Crystal	System	Theory	Remark	Reaction energy (from the separated reactants to the adsorbed products) [eV]	Reaction energy (from the separated reactants to the separated products) [eV]	Desorption energy of the gaseous product [eV]
OCH₃-terminated α-cristobalite SiO₂(101) (4.9 OCH₃/nm²)	reaction OMe* + MoOCl4 → Cl* + MoOCl3(OMe), slab cell with a surface area of 1.63 nm²	rev-vdW-DF2//r2SCAN+rVV10	not checked against measurements	-0.27	0.05	0.31